With CHGNet 0.3.0 (machine-learned potential), we obtain for rhombohedral Pb₂ZrTiO₆ (R3m) (+0.8% (0001) biaxial strain) a volume of 14.2 Å³ per atom.
Calculations on triclinic Mo₆PbSe₄S₄ (P1̄) with PET-OMat-S (machine-learned potential) yield a shear modulus (Hill average) of 27.41 GPa and a Young's modulus (Hill average) of 69.91 GPa.
With DFT (PBEsol), we obtain for Ce3ZrO8 (C2/c) (+2.4% biaxial strain in the (010) plane) a lattice constant a of 10.89 Å, a lattice constant b of 10.58 Å, a lattice constant c of 5.473 Å, a density of 6.738 g/cm³, a mean distance to the nearest neighbour of 2.191 Å and a shortest distance from O to its first shell of neighbours of 2.077 Å.
Calculations on monoclinic B₆N₅P (Cm) with GLLB-SC yield a hole mass (harmonic mean over directions) of 0.349 m_e.